First-principles data

- an O vacancy with added F near the interface of amorphous HfO2 on amorphous InGa3Zn2O8, 2.5 Å into the amorphous InGa3Zn2O8 from interface 1: HSE06 (remark: one site in one model; not checked against measurements) energy gain on capture of a free F atom (positive if bound) without change of the charge state +1 5.38 eV, binding energy of F relative to a free F atom (positive if bound), Fermi level at the CBM of amorphous InGa3Zn2O8 4.84 eV
- regular Si-Si bond with added F near the interface of SiO2 on Si(001), 0.2 Å deep in a-SiO2, measured from interface 2: HSE06 (remark: one site in one model; not checked against measurements) binding energy relative to an isolated F atom with the Fermi level at the Si valence band maximum (positive = bound) 4.07 eV, F detachment energy to a free atom (electron chemical potential at Si midgap, positive if bound) 3.51 eV
- O-deficient site (V_O) with added F close to the a-Al2O3/a-SiO2 interface, 1.2 Å deep in a-Al2O3, measured from interface 1: r²SCAN (remark: one site in one model; a nearby site is lower; a lower state of another sort isn't counted; includes a wider rearrangement of the stack; a lower structure may be missing; not checked against measurements) binding energy with respect to atomic F (positive = exothermic binding) at E_F = E_V of amorphous Al2O3 4.32 eV, energy gain on capture of a free F atom (positive if bound), Fermi level at the centre of the a-Al2O3 gap 6.51 eV
- O-deficient site (V_O) with added F close to the a-HfO2/a-In2O3 interface, 6.5 Å deep in a-In2O3, measured from interface 1: HISS (remark: one site in one model; not checked against measurements) energy gain on capture of a free F atom (positive if bound) without change of the charge state +1 6.06 eV
- O-deficient site (V_O) with added F close to the a-Al2O3/a-In3GaZn2O8 interface, 2.6 Å deep in a-In3GaZn2O8, measured from interface 1: r²SCAN (remark: one site in one model; not checked against measurements) energy gain on capture of a free F atom (positive if bound) without change of the charge state +1 5.49 eV
- F added to a threefold-coordinated Si atom (bonded to three C) near the 4H-SiC(1-100)–SiO2 interface, d = 0.4 Å into 4H-SiC from interface 2: r²SCAN (remark: one site in one model; a nearby site is lower; a lower state of another sort isn't counted; the site was built around H, so may be tight; a lower structure may be missing; not checked against measurements) energy gain on capture of a free F atom (positive if bound) without change of the charge state 0 6.36 eV
- O-deficient site (V_O) with added F close to the a-SiO2/a-InGaZnO4 interface, 2.2 Å deep in a-InGaZnO4, measured from interface 2: HISS (remark: one site in one model; the defect moves or rebonds away from this site; an unsure charge correction; a lower structure may be missing; not checked against measurements) binding energy with respect to atomic F (positive = exothermic binding) at E_F = E_V of amorphous InGaZnO4 1.67 eV, energy gain on capture of a free F atom (positive if bound), Fermi level at the centre of the a-InGaZnO4 gap 3.45 eV
- substitutional W on an Ga site with added F near the amorphous Al2O3/amorphous InGaZnO4 interface, 0.5 Å deep in a-InGaZnO4, measured from interface 1: r²SCAN (remark: one site in one model; includes a wider rearrangement of the stack; not checked against measurements) energy gain on capture of a free F atom (positive if bound) without change of the charge state +2 5.61 eV, binding energy with respect to atomic F (positive = exothermic binding) at E_F = E_V of amorphous InGaZnO4 2.66 eV, energy gain on capture of a free F atom (positive if bound), Fermi level at the centre of the a-InGaZnO4 gap 3.41 eV, binding energy of F relative to a free F atom (positive if bound), Fermi level at the CBM of amorphous InGaZnO4 4.17 eV